DFT results

* Cu2ZnGeTe3S (Cm), +2.4% uniaxial strain along [010]: DFT-r2SCAN (remark: without LO-TO splitting) highest zone-center phonon frequency 300 cm-1